{"compound": "Bi2SrO4", "space_group": "C2/m", "system": "S on the O site (site 2 of 4), 1/16 substitution", "method": "DFT-LDA", "remark": "doubtful: it includes the strain energy of another functional's geometry", "substitution energy [eV]": 2.22}
{"compound": "Pd2SrAsP3", "space_group": "Imm2", "method": "DFT (PBEsol)", "transverse speed of sound in a polycrystal [km/s]": 2.286, "elastic Debye temperature [K]": 283.1}
{"compound": "Sr2PbO4-type SnCd2O4", "system": "neutral vacancy on the Sn sublattice, 28 atoms/cell", "method": "DFT (PBEsol)", "theoretical widest gap near the Fermi level [eV]": 0.491, "theoretical gap between filled and empty levels [eV]": 0.000}
{"compound": "Hf3V2Se9Te", "space_group": "P3m1", "system": "neutral Te-on-V antisite (next to 3 Se and 3 Te), 45-atom cell, from the pure elements", "method": "rVV10", "defect formation energy [eV]": 2.24}
{"compound": "Nb4Ta2CN5", "space_group": "C2/m", "method": "hybrid DFT (HSE06)", "density of states within about 0.4 eV of the Fermi level [states/eV per atom]": 0.231}
{"compound": "K2RbP (110)", "space_group": "Fm-3m", "system": "16.8 Å slab", "method": "DFT (r2SCAN)", "electron affinity [eV]": 1.80}
{"compound": "NiOsY2Si4", "space_group": "Pm", "method": "DFT (PBEsol)", "volume [Å³/atom]": 16.7}
{"compound": "InSb-IV", "space_group": "Cmcm", "system": "Ni substituting for In (site 1 of 2), 1 in 12", "method": "DFT (PBEsol)", "remark": "doubtful: the cells may differ in a second way, such as a distortion that only some of them made, so their differences needn't come from the stated change", "density of states within about 0.4 eV of the Fermi level [states/eV per atom]": 0.424}
{"compound": "Pd2InGa", "space_group": "P63/mmc", "method": "r²SCAN+D3(BJ)-ATM", "density of states within about 0.4 eV of the Fermi level [states/eV per atom]": 0.288}
{"compound": "FeRbSe2", "space_group": "C2/c", "method": "HLE16", "largest spin moment on one atom [μB]": 3.436, "lab value": "ordered moment = 2.66 μB (for Fe, moment perpendicular to chain)"}
{"compound": "Co2NiGa3", "space_group": "P4/mmm", "system": "(110) surface, 5.9 Å film", "method": "r²SCAN+rVV10", "work function [eV]": 4.92}
{"compound": "Au4LaBa3", "space_group": "P4/mmm", "system": "neutral La on the Ba site (8-fold site), 32 atoms/cell", "method": "MS1", "density of states within about 0.4 eV of the Fermi level [states/eV per atom]": 0.731}
{"compound": "VTi3Zr2C6", "space_group": "P4/mmm", "system": "Nb on the Ti site (site 2 of 2), 1/12 substitution", "method": "r²SCAN+SOC", "density of states within about 0.4 eV of the Fermi level [states/eV per atom]": 0.271}
{"compound": "L12 InPt3 (311)", "system": "7.2 Å slab", "method": "r²SCAN+SOC", "density of states within about 0.2 eV of the Fermi level [states/eV per atom]": 0.782}
{"compound": "MoNb3N4", "space_group": "Amm2", "method": "MACE-MPA-0 (machine-learned potential)", "bulk modulus [GPa]": 398}
{"compound": "NiPt2Mg8 (110)", "space_group": "C2/m", "system": "4.3 Å slab", "method": "WC", "density of states within about 0.2 eV of the Fermi level [states/eV per atom]": 0.441}
{"compound": "infinite-layer NiLaO2", "system": "Ga on the Ni site, 1/8 substitution", "method": "hybrid DFT (HSE06)", "density of states within about 0.4 eV of the Fermi level [states/eV per atom]": 0.048, "spin polarisation near the Fermi level [%]": -29.21, "net spin moment of the cell [μB]": 1.27, "largest spin moment on one atom [μB]": 1.294}
{"compound": "Pd2La2Mg3", "space_group": "C2/m", "method": "DFT (PBEsol)", "density of states within about 0.2 eV of the Fermi level [states/eV per atom]": 0.656, "shear modulus (Hill average) [GPa]": 24.67, "Young's modulus (Hill average) [GPa]": 65.29, "Poisson's ratio (Hill average)": 0.323, "longitudinal speed of sound in a polycrystal [km/s]": 4.040, "transverse speed of sound in a polycrystal [km/s]": 2.064}
{"compound": "Al3Zn2Y3", "space_group": "Cmcm", "system": "neutral Al on the Y site (next to 5 Al, 6 Y and 4 Zn), supercell size: 48 atoms, reference: pure elements", "method": "r²SCAN+D3(BJ)-ATM", "defect formation energy [eV]": 1.33}
{"compound": "CoRh", "system": "thin film exposing the (110) face, ≈9-Å-thick layer, film plane {100} in the underlying cubic frame, outermost Co exchanged for Nb", "method": "hybrid DFT (HSE06)", "net moment [μB/atom]": 0.76}
{"compound": "sillimanite (Al2SiO5)", "system": "Pt on the Al site (6-fold site), 1/8 substitution", "method": "DFT (r2SCAN)", "net spin moment of the cell [μB]": 1, "largest spin moment on one atom [μB]": 0.603}
{"compound": "Co2RuMo3Si3", "space_group": "P3m1", "system": "Ni on the Si site (next to 3 Co, 3 Mo, 1 Ru and 3 Si), 1/12 substitution", "method": "DFT (r2SCAN)", "density of states within about 0.4 eV of the Fermi level [states/eV per atom]": 0.650}
{"compound": "Zn11NiMg", "space_group": "P-1", "system": "Ga on the Zn site (next to 10 Zn), 1/22 substitution", "method": "hybrid DFT (HSE06)", "substitution energy [eV]": 0.24}
{"compound": "Ti3Re8Al", "space_group": "P3m1", "method": "OFR2", "density of states within about 0.4 eV of the Fermi level [states/eV per atom]": 0.805}
{"compound": "Y2Ba3O6 (101)", "space_group": "I4/mmm", "system": "12.8 Å slab", "method": "hybrid DFT (HSE06)", "theoretical band gap [eV]": 3.77}
{"compound": "IrMn2Hf3", "space_group": "P4/mmm", "system": "Ni on the Mn site, 1/8 substitution", "method": "PBEsol+DMFT", "largest lasting moment of a d shell in the paramagnet [μB]": 0.359, "largest instantaneous moment of a d shell [μB]": 1.833}
{"compound": "ScZrIrAg", "space_group": "F-43m", "system": "(110) surface, 9.3 Å film", "method": "optB88-vdW", "remark": "doubtful: it includes the strain energy of another functional's geometry", "surface energy [J/m2]": 1.44}
{"compound": "Au4In3SnSb4", "space_group": "Cm", "system": "neutral Sn-on-Sb antisite (site 2 of 4), 36-atom cell", "method": "DFT (r2SCAN)", "density of states within about 0.4 eV of the Fermi level [states/eV per atom]": 0.363}
{"compound": "famatinite-type Cu3AsSe4", "system": "Pd on the As site, 1/4 substitution", "method": "DFT (r2SCAN)", "lattice constant a [Å]": 5.554, "lattice constant c [Å]": 11.01, "mean distance from the doped site to its 4 nearest neighbours [Å]": 2.434, "change in volume per atom [%]": -0.832}
{"compound": "La3P2 (11-20)", "space_group": "R-3m", "system": "6.2 Å slab", "method": "WC", "remark": "doubtful: it includes the strain energy of another functional's geometry", "surface energy [J/m2]": 1.07}
{"compound": "ZrMgNa2Se4", "space_group": "P2/m", "method": "DFT (PBEsol)", "theoretical band gap [eV]": 0.62}
{"compound": "V3Ti2ZrC6", "space_group": "P-1", "system": "neutral vacancy on the Ti sublattice, 24 atoms/cell", "method": "DFT (r2SCAN)", "mean outward shift of the defect site's first shell of neighbours [Å]": 0.055, "largest shift of a host atom [Å]": 0.156}